First-principles data

## phosphosilicate glass (P/Si molar ratio 0.125, simulated as Si32P4O74), reaction P-O + HCl → P-Cl + H-O of one molecule with one P-O bond, reaction product at one 1.6 Å bond chosen for a low-energy saddle point, where the attacked P had 4 O neighbours and the leaving O had 2 P, its other bond lying at 133° to this one
r2SCAN+rVV10 results
remark: the glass is a bond-switching model
net atomic charge on the attacked P (Bader): 3.57 e
partial charge (Bader) on the leaving O: -1.47 e
Bader charge of the chlorine from the molecule: -0.60 e
AIM charge on the hydrogen atom being transferred: 0.69 e

## borophosphosilicate glass (BPSG) with 3 B and 2 P atoms per 14 Si atoms (Si28B6P4O75 cell), reaction P-O + HF → P-F + H-O of one molecule with one P-O bond, transition state of attack on P bonded to 4 O at one representative 1.56 Å bond, leaving O bonded to 1 P and 1 Si, 134° bond angle at that O
r2SCAN+rVV10 results
remark: the glass is a bond-switching model; the highest of 2 saddles; the H passes by way of another atom; a higher saddle may lie on the way
net atomic charge on the attacked P (Bader): 3.77 e
partial charge (Bader) on the leaving O: -1.50 e
Bader charge of the fluorine from the molecule: -0.82 e
AIM charge on the hydrogen atom being transferred: 0.67 e